| Crystal | Symmetry | Case | Functional | Remark | Formation energy [eV] |
|---|---|---|---|---|---|
| TaPtSe4 | P-3m1 | neutral Ta interstitial, 24-atom cell, from the pure elements | rev-vdW-DF2 | - | 0.25 |
| WMoSe2Te2 | P-6m2 | neutral Mo-on-W antisite, 24-atom cell, from the pure elements | PBE | doubtful: it includes the strain energy of another functional's geometry | -0.42 |
| ilmenite-type sodium niobate | - | neutral Nb vacancy (V_Nb), 40-atom supercell, elemental reference states | PBEsol | - | 17.48 |
| SrAu2O4 | I41/a | neutral Sr vacancy, 28-atom cell, from the pure elements | PBE+D3(BJ) | doubtful: it includes the strain energy of another functional's geometry | 10.81 |
| SnBiSbTe4 | - | neutral antisite Bi on the Sb sublattice (Bi_Sb) in a sheet, 28-atom supercell, elemental reference states | r2SCAN | doubtful: it includes the strain energy of another functional's geometry | -0.37 |
| HfZrO4 (HZO) | P-4m2 | neutral Zr interstitial (Zr_i), 24-atom supercell, elemental reference states | PBE | - | 3.74 |
| GeSi3O8 | C2/m | neutral Si vacancy (V_Si) (site 2 of 2), 36-atom supercell, elemental reference states | SevenNet-l3i5 (machine-learned potential) | - | 13.85 |
| Ga4P3N | P-43m | neutral N interstitial (N_i), 32-atom supercell, elemental reference states | PBE | - | 1.76 |
| ScAlO3 (scandium aluminate) | R3c | neutral antisite Sc on the Al sublattice (Sc_Al), 40-atom supercell, elemental reference states | PBE | - | -0.73 |
| HfZrSi2O8 | I-4m2 | neutral antisite Hf on the Si sublattice (Hf_Si) (site 2 of 2), 36-atom supercell, elemental reference states | LDA | doubtful: it includes the strain energy of another functional's geometry | 0.46 |
| Li4SiO4 (lithium orthosilicate) | P-1 | neutral O vacancy (V_O) (site 3 of 4), 54-atom supercell, elemental reference states | r2SCAN+D3(BJ) | doubtful: it includes the strain energy of another functional's geometry | 6.67 |
| B2 ruthenium aluminide | Pm-3m | neutral interstitial N atom (N_i), supercell of 32 atoms, under aluminum-rich conditions | r2SCAN | doubtful | 0.44 |
| GeSi2 | I-4m2 | neutral Si interstitial (Si_i), supercell of 30 atoms, under silicon-rich conditions | PBE | - | 3.66 |
| Na3H6VO7 | R3 | neutral O vacancy (4-fold site), 34-atom cell, from the pure elements | PBE | - | 5.34 |
| AuCu3Sn4 | C2 | neutral antisite Sn on the Au sublattice (Sn_Au), 32-atom supercell, elemental reference states | LDA | - | 1.37 |
| CdZnS2 | P3m1 | neutral interstitial O atom (O_i), 36-atom supercell, elemental reference states | PBEsol | - | -0.29 |